Calculated properties

Ca2BiIO6 [R3] was studied in GGA-PBEsol, where its bulk elastic modulus equals 77 GPa.
Li₂WOF₅ [#8] was studied in AM05, where its electronic DOS in a window of about ±0.2 eV centered on the Fermi energy equals 0.583 states/eV per atom.
Within PBEsol+SOC, Ni₄Ag [#166] is found to have an electronic DOS in a window of about ±0.2 eV centered on the Fermi energy of 1.498 states/eV per atom, a largest local spin magnetic moment μ_spin of 0.653 Bohr magnetons and a maximum on-site orbital magnetic moment (absolute value) of 0.054 Bohr magnetons.
Within HSE06 hybrid DFT, HgPb3Se3Te [R3m] (at 4 GPa) is found to have a theoretical minimum vertical band gap of 0.525 eV.
Mn₅W [#12] was studied in GGA-PBEsol, where its electronic DOS in a window of about ±0.2 eV centered on the Fermi energy equals 1.352 states/eV per atom, its spin polarization near the Fermi level equals 40.30 % and its largest local spin magnetic moment μ_spin equals 1.704 Bohr magnetons.
Within SevenNet-0 (machine-learned potential), Na₂PtSe₂ [#36] is found to have an atomic volume of 23 Å3/atom.
Mg3CdO4 [P4/mmm] was studied in GGA-PBEsol (remark: without LO-TO splitting), where its top zone-centre optical mode equals 600 cm^-1.
Within HSE06 hybrid DFT, fcc copper (+1.8% [001]/[110] shear strain) is found to have an electronic DOS in a window of about ±0.2 eV centered on the Fermi energy of 0.229 states/eV per atom, an avg. Fermi velocity v_F of 14.39 10⁵ m/s, a strain-induced change in total energy of 0.109 meV atom⁻¹ and a shear stress component of 0.501 GPa.